reaction Al(N(CH3)2)(dmap)* → Al(dmap)* + N(CH3)2* on Al-terminated Ni2Al3(10-11), dmap: 1-dimethylamino-2-propoxide by optB88-vdW//rev-vdW-DF2 (remark: this method puts whole depositions too far uphill) -> energy of reaction with all species adsorbed separately 0.10 eV
N on O's site in amorphous Ga-Zn oxide (Ga:Zn = 5:1), Fermi level at the conduction band minimum, against ½N2 and ½O2 by HISS (remark: a learned potential made the glass; not checked against measurements, and a related check on crystals missed; a single hole may be bound too weakly) -> formation energy standard deviation among defect sites, charge 0 0.18 eV
bare ruthenium (0001) substrate, band of the bend of CH bonded to two C and Ru (mixed with the C-C stretch of CH bonded to two C and Ru; the 4th highest in wavenumber of 7 such; 6 modes per cell) at the reacting site after the step RuCp2 → Ru(C5H5)* + C5H5*, in-plane cell area of 1.0 nm² by r²SCAN+rVV10 (remark: such values missed their lab check in r2SCAN+rVV10; the product may have lower forms) -> lowest harmonic frequency in the band 1010 cm⁻¹, ν̃_harm of the band's highest-wavenumber component 1068 cm⁻¹
reaction Rh(cod)(Cp)* → Rh(Cp)* + cod* on Rh(111) precovered with 7.6 O per nm², 1.57 nm² cell, cod: 1,5-cyclooctadiene by rev-vdW-DF2 (remark: this method missed its lab check on clean surfaces' barriers; the layer has a lower arrangement that the search missed; the saddle has no imaginary mode on a rigid slab; the search may have missed a lower arrangement of the layer; DFT didn't follow the whole path) -> saddle-point energy with respect to the gaseous reactant 0.56 eV
slab model of the orthorhombic Pca21 Hf0.5Zr0.5O2 (101) surface (free-standing, 8 cation layers), c-axis polar, Hf and Zr planes alternating, in-plane biaxial strain of -1.5%, 1 × (OH⁻ on +P, H⁺ on −P) per 36 Å² cell by r²SCAN+rVV10 (remark: not checked against measurements; the bare film is only metastable; sensitive to the arrangement of H) -> shift in bulk-based ionization potential from the bare-slab value (averaged over both surfaces) -0.41 eV
amorphous In-Ga-Zn-O (In:Ga:Zn = 1:4:1), O atom (bonded to 3 Ga; 2.85 Å from the defect) (the lower in shift of 2 such) at an O vacancy holding one H (charge +1; as H on metal; the missing O was bonded to 3 Ga; nearest metals Ga at 1.7 Å, Ga at 1.9 Å, Ga at 2.4 Å, Ga at 3.6 Å and Ga at 3.8 Å) by r²SCAN (remark: not checked against measurements; a learned potential made the glass; without the cell's charged background, about 0.2 eV higher per unit of positive charge; with the core hole its sign may differ) -> initial-state ΔBE(O 1s) vs. the O mean in the defect-free film -0.34 eV, initial-state oxygen 1s core-electron binding energy minus that of the same atom without the defect 0.17 eV
the reaction Ir(CH2CH)(C2H4)(acac)* → Ir(CH2CH)(C2H4)* + acac* on Ir(100), acac: acetylacetonate by harmonic transition-state theory on optB88-vdW//rev-vdW-DF2 (remark: the same calculation in rev-vdW-DF2 missed its lab check on barriers; the saddle has no imaginary mode on a rigid slab; the barrier may be too low, as DFT didn't follow the whole path) -> log10 of the forward rate constant in s⁻¹ at 200 °C 4.8, log10 of the forward rate constant in s⁻¹ at 300 °C 6.1, log10 of the forward rate constant in s⁻¹ at 400 °C 7.0, lg(k_rev/s⁻¹) at 300 °C, site-normalised, unit coverages 2.6
VN (space group No. 187), vacancy-mediated migration of lanthanum, substituting for V, as a complex with a vacant V site by RPBE on r²SCAN geometries (remark: the same calculation in r2SCAN missed its lab check; a structure wasn't relaxed in its final electronic state) -> extrinsic diffusion activation energy (fixed vacancy concentration) 1.17 eV
amorphous In-Ga-Zn oxide (In:Ga:Zn = 2:3:1), In atom (with a share of the trapped electrons; neighbours O at 2.09, 2.27, 2.30, 2.46 and 2.50 Å; nearest metal In at 2.85 Å; 2.3 Å from the defect) at an O vacancy (charge 0; the missing O was bonded to 3 In and 1 Ga; nearest metals In at 1.7 Å, In at 2.3 Å, Ga at 2.5 Å, Ga at 2.8 Å and In at 2.8 Å) by r²SCAN ΔSCF (remark: not checked against measurements; a learned potential made the glass) -> XPS chemical shift ΔEb of the In 3d level relative to its mean in the defect-free film -0.53 eV
hydrogen interstitial defect in a-In-Sn-O, In/Sn = 5/1, N = 155 atoms, sample 1, EF − E_CBM = 0, with respect to ½H2 by HSE06 (remark: a learned potential made the glass; the activation energy is too high, to judge by measurements on In-Ga-Zn oxides) -> E_form,min + E_mig (long-range), charge +1 -0.40 eV
amorphous Al2O3 on amorphous InGaZnO4, O atom (bonded to 1 H at 0.97 Å, 1 Zn at 2.15 Å and 2 In at 2.30 to 2.40 Å; bonded to the added H; 6.9 Å into the amorphous InGaZnO4 from the other interface) at an O vacancy with added 2 H (charge +2; 6.8 Å into the amorphous InGaZnO4 from the interface) in a stack by HSE06 ΔSCF (remark: atoms' shifts narrowly missed their lab check; one small model of the interface; includes a wider rearrangement of the stack; atoms move off their sites) -> O 1s CLS vs. mean BE inside defect-free a-InGaZnO4 2.00 eV
slab model of the orthorhombic Pca21 Hf0.5Zr0.5O2 (111) surface (free-standing, 6 cation layers), polar axis c, Hf and Zr in alternate planes, with 1 × (OH⁻ added on the positive face and H⁺ added on the negative face), doped with 1 La for Hf and 1 interstitial H per 45 Å² cell, dopants in the outermost cation layer at the polarization's positive face by r²SCAN+rVV10 (remark: not checked against measurements; sensitive to the arrangement of H; the k-mesh can miss a band edge) -> ionization energy I at the face with positive polarization charge 6.21 eV, E_vac − E_VBM at the negative polar surface 6.28 eV, P+ surface electron affinity 1.81 eV, P− surface electron affinity 1.89 eV, calculated energy gap (counting any surface states) 4.40 eV
wurtzite AlN, osmium incorporated on the aluminum sublattice, charge +3, spin 1, about C3v symmetry, nucleus: Os with 4 N at 1.86 to 1.90 Å, part of the defect and with the most spin by PBEsol on HSE06 geometries -> Voronoi spin population of the atom 1.025 electrons
amorphous indium-zinc oxide (5:1 In:Zn), Zn atom (bonded to 4 O at 1.92 to 2.05 Å), defect-free quenched configuration #4 by HSE06 on r²SCAN geometries (remark: such values missed their lab check; a learned potential made the glass) -> electric quadrupole interaction constant C_Q(⁶⁷Zn) 17.5 MHz
aqueous hydrolysis of the Si–O bond in the Ti silicate model cluster SiF3-OTi(OH)3 with the assistance of H3PO4, associative pathway, 3 additional explicit waters, etchant concentration 1 mol/L by LC-ωPBE-D3(BJ)/SMD//B3LYP-D4 (remark: this method missed its lab check; the metal has fewer neighbors than in many solids, so may react far more easily than its film; the metal may hold too few waters; forms with a further bridge, which can be much lower, were left out) -> largest free energy barrier at 25 °C measured from the reactants or any preceding on- or off-pathway minimum 50.8 kJ mol⁻¹, per-bond log10 TST rate (rate in s⁻¹) for 1 M etchant at T = 25 °C 3.9
polar orthorhombic (Pca21) ZrO2 with Mg on 3.12% of the cation sites, compensating vacancies on 1.56% of the O sites and uncompensated vacancies on 3.12% of the O sites, stress-free, one quasi-random Zr31MgO61 cell, uniform polarization reversal with oxygen crossing the cation planes, through Pbcm by r²SCAN (remark: the same calculation in r2SCAN+rVV10 missed its lab check; real films switch at far lower fields) -> intrinsic Ec from the steepest slope of the path (forward) 13.5 MV/cm, Ec (intrinsic, max. path slope, backward) 13.1 MV/cm